[DFT (PBEsol)] BaIr2Sn2 (Fddd), (010) surface, 5.8 Å film: surface energy = 1.0 J/m2
[HSE06 hybrid DFT] (100) PtFe₃ surface (I4/mmm), 9.1 Å thick film (remark: doubtful: it includes the strain energy of another functional's geometry): surface energy = 1.9 J/m2
[DFT-LDA] (100) PdCo₂Si₂ surface (P4/mbm), 13.2 Å thick film (remark: doubtful: it includes the strain energy of another functional's geometry): surface energy = 2.6 J/m2
[LDA (VWN)] (112̄0) BiLa₃S₂ surface (P3̄m1), 8.6 Å thick film (remark: doubtful: it includes the strain energy of another functional's geometry): surface energy = 1.1 J/m2